Calculated properties

r²SCAN gives the (21-34) twin boundary in hexagonal close-packed ruthenium (remark: this method missed its lab check) a grain boundary energy of 2.017 J/m² and an excess volume per area of 0.31 Å.
HSE06 predicts that Pd on Si's site in diamond cubic Si [Fd-3m] (remark: unreliable, as a larger cell changes the relaxation energy greatly) has a mean phonon energy (hole capture at charge -1) of 37 meV.
PBEsol predicts that interstitial W in HfO2 [Pca21] (in the lowest form on its migration path) (remark: not checked against measurements) has a lowest principal value of the elastic dipole (positive if it expands the crystal) (charge +2, Fermi level at the valence band top) of 14.7 eV, a middle principal value of the elastic dipole (positive if it expands the crystal) (charge +2, Fermi level at the valence band top) of 23.1 eV and a highest principal value of the elastic dipole (positive if it expands the crystal) (charge +2, Fermi level at the valence band top) of 28.3 eV.
LAK on r²SCAN geometries gives an O atom (bonded to 1 Ga and 2 Zn at 1.81 to 1.95 Å) in amorphous InGaZnO4 with a low mass density of 5.24 g cm⁻³ (pristine structure from quench run 6) (remark: such values missed their lab check; a learned potential made the glass; the sign means little, as η is near 1) a quadrupole coupling C_Q of ¹⁷O of -3.69 MHz.
r²SCAN+rVV10 gives a free-standing (010) film of 6 cation layers cut from polar orthorhombic (Pca21) ZrO2 (polar axis c, with 1 HF taken up on each face per 27 Å² cell) (remark: the same calculation in HSE06 missed its lab check; sensitive to the arrangement of H; the k-mesh can miss a band edge) an ionisation energy (from the bulk band edge, mean of both faces) of 8.20 eV.
HSE06 ΔSCF on r²SCAN+rVV10 geometries gives a C atom (in C7H9Ru; bonded to 3 H and C) of the adsorbed product of the step O-H* + Ru(EtCp)2 → O-Ru(EtCp)* + EtCpH on hydroxylated α-Al2O3(0001) termination with 15.3 μ-OH/nm² (at a coverage of 0.73/nm²) (remark: not checked against measurements; the product may have lower forms) a core-level C 1s binding-energy shift (relative to C bonded to 3 H and C in gaseous Ru(EtCp)2) of -0.99 eV.
transition-state theory on optB88-vdW//r²SCAN+rVV10 gives the reaction O-[C3H9Si]* + RuCpEt(CO)2 → O-Ru(C5H5)(CO)2* + [C3H9Si]Et (RuCpEt(CO)2 = dicarbonyl(cyclopentadienyl)(ethyl)ruthenium) at a full inhibitor layer of (dimethylamino)trimethylsilane (bound by SiMe3(NMe2) + H* → SiC3H9* + C2H7N; 2.8 per nm²) on a-SiO2 (4.1 OH/nm²) (supercell area 1.45 nm², p_gas = 10 Pa) (remark: not checked against measurements; from a constrained structure, not a true saddle; one patch of a glass that a learned potential made; the slab has a lower form; with estimated vibrations) a log10 of the rate constant of the reaction from the adsorbed state in s⁻¹ (250 °C) of -25.3.
r²SCAN+rVV10//rev-vdW-DF2 gives the decomposition of surface-bound CCO to surface-bound C2 and O on Mo(110) already carrying 10.7 O adatoms per nm² (slab area 1.12 × 10⁻¹⁴ cm² per cell) (remark: the same calculation in rev-vdW-DF2 missed its lab check on clean surfaces' barriers; the layer rearranges into a higher form than its reference, and a lower one may exist; the layer has a lower arrangement that the search missed; the barrier may be too high, as the path starts above the reactants' lowest state) a reverse activation barrier from the separately adsorbed products of 2.34 eV.
r²SCAN gives Si-site Nb in beta-silicon nitride (net magnetization 1 μB (q = 0), 2 μB (q = -1)) (remark: this method missed its lab check) a transition level above valence band (0/-1) of 3.33 eV and a transition level below conduction band (0/-1) of 1.65 eV.
RPBE + defect scattering theory predicts that off-center substitutional N at the W site in cubic tungsten [Im-3m] (remark: spin-orbit coupling would change it) has a residual resistivity in the dilute limit of 12.0 μΩ cm per at.%.
optB88-vdW//r²SCAN+rVV10 gives the reaction [C2H5O]* + HfCl4 → Cl* + [C2H5O]HfCl3 at a full inhibitor layer of ethanol (bound by EtOH → C2H5O* + ½ H2; 4.7 per nm²) on Cu(111) (clean surface) (1.48 nm² of surface per supercell) (remark: not checked against measurements) a reaction energy (from the separated reactants to the adsorbed products) of -1.74 eV and a reaction energy (from the separated reactants to the separated products) of -0.89 eV.
r²SCAN ΔSCF on r²SCAN+rVV10 geometries gives an S atom (bonded to H and C, and to Ir of the surface) of intact adsorbed EtSH on Ir(111)-(2×2) with 0.25 ML of O in fcc sites (at a coverage of 0.98/nm²) (remark: its lab check passed, but had no case like this) a core-level S 2p3/2 binding energy (from the Fermi level, calibrated to one measured line) of 163.48 eV.
PBEsol on HSE06 geometries gives a missing Si atom complexed with C-site F in 4H-silicon carbide (4H polytype, charge 0, spin 1/2, on the hexagonal site of C and the quasi-cubic site of Si, about C1 symmetry, nucleus: C with 3 Si at 1.83 Å, with the most spin) an isotropic ¹³C hyperfine coupling a of 74.1 MHz, an axial ¹³C hyperfine coupling b (A∥ = a + 2b) of 41.4 MHz and a net spin on the atom (in its Voronoi cell) of 0.476 electrons.
PBEsol predicts that CSL Σ3 asymmetric tilt grain boundary (110)/(114), common axis [1-10], in fcc gold (remark: the same calculation in r2SCAN missed its lab check; sensitive to the k-points) has a grain boundary energy of 0.267 J/m².
r²SCAN + Landauer transport gives an asymmetric grain boundary in MnP-type RhSi with boundary planes (-5 -3 -2) and (1 -3 6) and a misorientation angle of 81° (remark: this method missed its lab check on pure metals' clean boundaries; may not be converged) a specific resistance of 5.93 fΩ m², a mean electron reflection probability (incident from the (-5 -3 -2) grain) of 65.1 %, a mean electron reflection probability (incident from the (1 -3 6) grain) of 68.0 % and a Landauer conductance per area of 0.1122 ×10¹⁵ S/m².
r²SCAN+rVV10 predicts that AlN in the wurtzite structure ((0001) film, biaxial in-plane strain of 0%) has a mean Born effective charge of Al (perpendicular to c) of 2.53 e, a mean Born effective charge of Al (along c) of 2.68 e, a mean Born effective charge of N (perpendicular to c) of -2.53 e and a mean Born effective charge of N (along c) of -2.68 e.